First-principles data

silicon (001) (clean, 2x1 reconstruction), band of the symmetric Si-H stretch of SiH3 bonded to Ge (one mode per cell) at the reacting site after the step SiH4(g) → SiH3* + H* (at neighbouring atoms of two dimers in one row (bare Si and bare Ge)), cell area 2.4 nm² by r2SCAN+rVV10 (remark: the product may have lower forms) => ν̃_harm 2207 cm^-1, Morse-estimated fundamental ν$_{01}$ 2130 cm^-1, harmonic frequency with H replaced by D 1569 cm^-1
OH/NH-terminated β-Si$_{3}$N$_{4}$(0001) (6.0 OH nm⁻², 6.0 NH nm⁻²), band of the bend of OH bonded to Si (mixed with the bend of NH bonded to two Si; motion of the slab's own bonds; 9 modes per cell), cell area 1.5 nm² by rev-vdW-DF2 (remark: such values missed their lab check in r2SCAN+rVV10) => mean harmonic wavenumber weighted by IR intensity 992 cm^-1